Simulation summary

We ran DFT-HSE06 on Br on O's site in monoclinic HfO2 (space group P21/c) (on the O site with 3 Hf neighbours at a mean 2.08 Å, net spin 1 μB at charge +4 and 0 μB at charge +3) (remark: it has rearranged away from the named sites; one charge is never the lowest (negative U); the host also self-traps holes; from an extrapolated curve; such barriers missed their lab check, and real ones can be far lower) and found that its Marcus capture barrier (hole capture at charge +3) is 0.23 eV.
When Y(i) in Si-I (net magnetization 0 μB (q = +3), 1 μB (q = +2)) is calculated with DFT-HSE06 (remark: such barriers missed their lab check, and real ones can be far lower), the Marcus capture barrier (electron capture at charge +3) is 2.46 eV, the classical capture barrier from the configuration-coordinate curves (hole capture at charge +2) is 0.11 eV and the Marcus capture barrier (hole capture at charge +2) is 0.13 eV.
When Ag on Ga's site in wurtzite GaN (space group P63mc) (net spin 2 μB at charge 0 and 1 μB at charge -1) is calculated with DFT-HSE06 (remark: such barriers missed their lab check, and real ones can be far lower), the Marcus capture barrier (electron capture at charge 0) is 1.56 eV and the Marcus capture barrier (hole capture at charge -1) is 0.42 eV.
We ran HISS on the S(O)-V(O) associate in α-quartz SiO2 (space group P3_221) (net magnetization 0 μB (q = 0), 1 μB (q = -1)) (remark: the same atoms are lower as another defect; from an extrapolated curve; such barriers missed their lab check, and real ones can be far lower) and found that its Marcus capture barrier (electron capture at charge 0) is 0.20 eV.
When Mn on Si's site in 4H-SiC (space group P63mc) (on the quasi-cubic site of Si, net spin 3 μB at charge 0 and 4 μB at charge -1) is calculated with HISS (remark: such barriers missed their lab check, and real ones can be far lower), the Marcus capture barrier (electron capture at charge 0) is 2.08 eV and the Marcus capture barrier (hole capture at charge -1) is 1.12 eV.
We ran DFT-r2SCAN on O(i) in β-Si3N4 (net magnetization 1 μB (q = -1), 0 μB (q = -2)) (remark: one charge is never the lowest (negative U); the carrier changes its orbital on the way; one vibration describes it poorly; from an extrapolated curve; such barriers missed their lab check, and real ones can be far lower) and found that its Marcus capture barrier (electron capture at charge -1) is 0.13 eV, its classical capture barrier from the configuration-coordinate curves (hole capture at charge -2) is 0.05 eV and its Marcus capture barrier (hole capture at charge -2) is 0.01 eV.